First-principles data

- Cs2SnBrCl3I2 in Fmm2: rVV10 (remark: doubtful: it includes the strain energy of another functional's geometry) enthalpy of mixing ΔH_mix from the I4/mmm end members Cs2SnBr4I2 and Cs2SnCl4I2 3.414 meV per atom